1. Al3GaO6 (R-3), R-3 order with 29% unlike pairs: MACE-MPA-0 (machine-learned potential) volume 9.0 Å^3/atom
2. sulvanite Cu₃NbTe₄ (P-43m, no. 215): LDA volume 24.1 Å^3/atom
3. K₂PdF₄ (P4/mmm, no. 123): PET-MAD-S 1.6 (machine-learned potential) volume 18.1 Å^3/atom
4. ZrNiCu (P-62m), -0.75% uniaxial strain along [1-100]: PET-OMAD-S (machine-learned potential) volume 14.5 Å^3/atom